Computed values

* amorphous Al$_{2}$O$_{3}$ bearing 7.2 fluorine atoms per square nanometer, Xe atom (no bond to the surface) of reacted XeF2 (split into Xe (with no bond to the surface) and 2 × F (on Al)), adsorbed at an areal density of 0.90/nm²: HSE06 ΔSCF on r2SCAN+rVV10 geometries (remark: its lab check passed, but had no case like this; one small patch, and a learned potential made the glass; the surface is metastable, as it has a lower form; other products may be lower) Xe 3d5/2 BE (vs. E$_{vac}$ of the adsorbate-free surface, one-point calibration to experiment) 675.87 eV
* (111)-oriented CoSi$_{2}$ with a bare surface ending in the atomic planes Si, Co, Si, Xe atom (no bond to the surface) of reacted XeF2 (split into Xe (with no bond to the surface) and 2 × F (on Si)), adsorbed at an areal density of 0.91/nm²: r2SCAN ΔSCF on r2SCAN+rVV10 geometries (remark: its lab check passed, but had no case like this; other products may be lower) binding energy of the Xe 3d5/2 photoemission line (zero at the Fermi level, calibrated using one measured line) 669.67 eV